Computed values

Q: What does r²SCAN+rVV10 give for V2Fe intermetallic (space group No. 69) (remark: doubtful)?
A: The average DOS within approximately ±0.2 eV of the Fermi level is 0.834 states/eV per atom, the mean Fermi velocity ⟨v_F⟩ is 3.867 10⁵ m/s, the spin polarization P close to the Fermi level is 38.13 % and the largest on-site spin moment is 2.208 μB.

Q: What does SCAN give for NbAl intermetallic (space group No. 194)?
A: The average DOS within approximately ±0.2 eV of the Fermi level is 0.567 states/eV per atom and the mean Fermi velocity ⟨v_F⟩ is 5.303 10⁵ m/s.

Q: What does r²SCAN give for NiPd4Al5 intermetallic (space group No. 123)?
A: The average DOS within approximately ±0.2 eV of the Fermi level is 0.314 states/eV per atom.

Q: What does PBEsol give for palladium monosilicide (space group No. 198)?
A: The average DOS within approximately ±0.2 eV of the Fermi level is 0.345 states/eV per atom.

Task: estimate the r²SCAN+SOC result for ScAu2Sn intermetallic (space group No. 139).
Answer: average DOS within approximately ±0.2 eV of the Fermi level 0.354 states/eV per atom and mean Fermi velocity ⟨v_F⟩ 8.888 10⁵ m/s

Q: What does LDA give for tantalum disulphide (space group No. 166) (-2.4% biaxial strain in the (0001) plane)?
A: The average DOS within approximately ±0.2 eV of the Fermi level is 0.428 states/eV per atom, the mean Fermi velocity ⟨v_F⟩ is 5.934 10⁵ m/s, the E_strain is 15.15 meV/atom and the mean in-plane stress (negative in compression) is -5.564 GPa.

Q: What does HSE06 give for PdNiGe2 (palladium nickel germanide) (space group No. 26)?
A: The average DOS within approximately ±0.2 eV of the Fermi level is 0.203 states/eV per atom.

Task: estimate the LDA result for ZnPbAs2 (zinc lead arsenide) (space group No. 160) (on the lattice of ZnSnAs2).
Answer: average DOS within approximately ±0.2 eV of the Fermi level 0.131 states/eV per atom